compound & theory & nearest-neighbour C_ads–Ru_surf distance [Å] & nearest-neighbour N_ads–Ru_surf distance [Å] & length of the C–H bond in the adsorbed state [Å] & longest intra-adsorbate C-N bond length [Å] \\
\hline
CH3N(CH2)CH3 adsorbed on Ru(0001) & rev-vdW-DF2 & 2.18 & 2.19 & 1.14 & 1.49 \\